Calculated properties

Crystal, Symmetry, Theory, Magnetic moment [μB per atom]
NbO₅V₄, I4/m, r²SCAN+U, 1.50
Br₇Ge₂Na₃, C2/m, r²SCAN+rVV10, 0.00
MnO₆W₂, P4₂/mnm, r²SCAN+U, 0.00
FeMn₂NaO₄, I4̄2m, r²SCAN+U, 0.62